[r2SCAN meta-GGA] Ti3MoMn6Al2 (space group P3m1), (01-12) surface: surface formation energy = 2.2 J/m2
[r2SCAN meta-GGA] CsCl-type SrO(221) surface (remark: perhaps lowered by a distortion): surface formation energy = 0.8 J/m2
[r2SCAN meta-GGA] Na2MgMn2P2F2 (space group P-3m1), (0001) surface: surface formation energy = 0.4 J/m2
[DFT (PBEsol)] NiGa(210) surface (space group P213), treated as non-magnetic: surface formation energy = 1.9 J/m2